First-principles data

According to r²SCAN+rVV10, Rb2Ag2MgBr6 [C2/m] has a nearest neighbours (Ag–Br) of 2.56 Å, a nearest neighbours (Mg–Br) of 2.65 Å and a nearest neighbours (Rb–Br) of 3.43 Å.

According to r2SCAN, ScHf5C6 [C2/m] has a permittivity at 633 nm (ε1) of -1.8 and a permittivity at 633 nm (ε2) of 13.

At the r²SCAN+rVV10 level, ReOF₃ [P4₂/mnm] shows a states at the Fermi level per eV per atom of its element (Re 5d) of 0.86, a states at the Fermi level per eV per atom of its element (O 2p) of 0.12 and a states at the Fermi level per eV per atom of its element (F 2p) of 0.082.

At the r²SCAN+rVV10 level, BaLaCuTe2Se [Cmcm] shows an electron effective mass of 0.54 electron masses.